Computed values

With PBEsol on rescaled r2SCAN geometries, we obtain for Br trapped at a vacancy of Si in NiSi (Pnma) (remark: not checked against measurements; the small cell strains the interstitial, raising its energy) a log10 of the vacancy concentration per host atom required to trap 50% of the Br at 100 °C of -56.6, a log10 of the vacancy concentration per host atom required to trap 50% of the Br at 400 °C of -31.4 and a log10 of the vacancy concentration per host atom required to trap 50% of the Br at 800 °C of -19.7.